First-principles data

Within r²SCAN, KNa2PO3S (space group No. 8) is found to have a 3p orbital population per S atom (occupied states) of 5.0 and an occupied S 3p band centre relative to the VBM of -0.93 eV.